{"formula": "Nb3SeBr4Cl3", "sg": "P3m1", "xc": "r2SCAN+rVV10", "electric field gradient (EFG) Vzz at chlorine nuclei [×10²¹ V/m²]": -5.21, "(Vxx − Vyy)/Vzz at the Cl site": 0.22, "magnitude of e²qQ/h at the Cl site [MHz]": 10.3, "highest Cl NQR frequency [MHz]": 5.19}
{"formula": "BiAg3S3", "sg": "R-3", "xc": "DFT-r2SCAN", "electric field gradient (EFG) Vzz at silver nuclei [×10²¹ V/m²]": -1.79, "(Vxx − Vyy)/Vzz at the Ag site": 0.86, "electric field gradient (EFG) Vzz at bismuth nuclei [×10²¹ V/m²]": -3.30, "(Vxx − Vyy)/Vzz at the Bi site": 0.00, "magnitude of e²qQ/h at the Bi site [MHz]": 33.6, "highest Bi NQR frequency [MHz]": 5.61}